| formula | case | theory | remark | XPS chemical shift of Zr 3d5/2 from the substrate component [eV] |
|---|---|---|---|---|
| hydroxylated monoclinic ZrO₂ (1̄11) facet with 4.5 μ-OH groups per nm² | surface Zr atom (bonded to 7 O and H; 1.2 Å below the adsorbate-free surface's top heavy atom) beside intact adsorbed SiH2(NHtBu)2, adsorbate coverage of 0.75 per nm² | PBEsol ΔSCF on r2SCAN+rVV10 geometries | its lab check passed, but had no case like this; a bond of the surface opens; less sure for a transition metal in a compound | 0.30 |